DFT results

Task: estimate the DFT (r2SCAN) result for La5 S2 Se2 Tl1 (space group #8).
Answer: mass density 6.481 g/cm3, average nearest-neighbour interatomic distance 3.005 Å, lattice constant a 13.70 Å, b 6.116 Å, unit-cell edge length c 9.688 Å and lattice angle β of the conventional cell 134.9 °

Task: estimate the r2SCAN+D3(BJ) result for Nb4 S1 Se1 (space group #74).
Answer: mass density 7.433 g/cm3, average nearest-neighbour interatomic distance 2.619 Å, lattice constant a 4.736 Å, b 4.746 Å, unit-cell edge length c 19.19 Å and mean separation ⟨d⟩ between selenium and its 5 closest neighbors 2.683 Å

Q: What does DFT (r2SCAN) give for As3 Ga6 N1 P1 Sb1 (space group #6)?
A: The mass density is 5.343 g/cm3, the average nearest-neighbour interatomic distance is 2.287 Å, the lattice constant a is 5.452 Å, the b is 3.905 Å, the unit-cell edge length c is 11.82 Å and the lattice angle β of the conventional cell is 90.00 °.

Task: estimate the r2SCAN+D3(BJ) result for Hf2 Pt1 S2 Te4 (space group #8).
Answer: mass density 7.652 g/cm3, average nearest-neighbour interatomic distance 2.577 Å, lattice constant a 14.51 Å, b 3.836 Å, unit-cell edge length c 9.292 Å and lattice angle β of the conventional cell 109.1 °

Q: What does DFT (r2SCAN) give for LuScNb2Si2 (space group P4mm)?
A: The mass density is 6.672 g/cm3, the average nearest-neighbour interatomic distance is 2.776 Å, the mean separation ⟨d⟩ between scandium and its 5 closest neighbors is 2.884 Å and the mean separation ⟨d⟩ between lutetium and its 5 closest neighbors is 2.884 Å.

Q: What does DFT-PBEsol give for Al1 Ga1 In1 O6 Sc1 (space group #146)?
A: The mass density is 5.527 g/cm3, the average nearest-neighbour interatomic distance is 1.953 Å, the lattice constant a is 5.127 Å, the unit-cell edge length c is 13.95 Å, the mean separation ⟨d⟩ between indium and its 6 closest neighbors is 2.202 Å and the mean separation ⟨d⟩ between aluminum and its 6 closest neighbors is 1.934 Å.

Task: estimate the hybrid DFT (HSE06) result for Al3Ga2N3As2 (space group C2).
Answer: mass density 4.656 g/cm3, average nearest-neighbour interatomic distance 2.025 Å, lattice constant a 10.86 Å, b 4.918 Å, unit-cell edge length c 7.679 Å and lattice angle β of the conventional cell 134.2 °

Task: estimate the DFT-PBEsol result for the lanthanum lutetium iridium telluride LaLu₅IrTe₂ (space group #38).
Answer: mass density 10.73 g/cm3, average nearest-neighbour interatomic distance 2.932 Å, lattice constant a 3.850 Å, b 14.67 Å, unit-cell edge length c 8.007 Å and mean separation ⟨d⟩ between lanthanum and its 2 closest neighbors 2.996 Å

Q: What does hybrid DFT (HSE06) give for RbCdBiBr5Cl (space group P1)?
A: The mass density is 4.013 g/cm3, the average nearest-neighbour interatomic distance is 2.818 Å, the lattice constant a is 7.251 Å, the b is 7.263 Å, the unit-cell edge length c is 7.579 Å and the mean separation ⟨d⟩ between bromine and its 2 closest neighbors is 2.833 Å.

Q: What does hybrid DFT (HSE06) give for Ag2 In2 S1 Se3 (space group #7)?
A: The mass density is 5.414 g/cm3, the average nearest-neighbour interatomic distance is 2.545 Å, the lattice constant a is 6.957 Å, the b is 7.336 Å, the unit-cell edge length c is 11.02 Å and the lattice angle β of the conventional cell is 128.8 °.

Q: What does DFT-PBEsol give for Rb2PtC6N6 (space group P-31m)?
A: The mass density is 2.493 g/cm3, the average nearest-neighbour interatomic distance is 1.466 Å, the lattice constant a is 7.729 Å, the unit-cell edge length c is 6.724 Å and the mean separation ⟨d⟩ between rubidium and its 6 closest neighbors is 2.989 Å.

Q: What does DFT-PBEsol give for Ag1 Cd1 Ga1 Te4 Zn1 (space group #6)?
A: The mass density is 5.889 g/cm3, the average nearest-neighbour interatomic distance is 2.635 Å, the lattice constant a is 7.224 Å, the b is 4.394 Å, the unit-cell edge length c is 7.691 Å and the lattice angle β of the conventional cell is 90.19 °.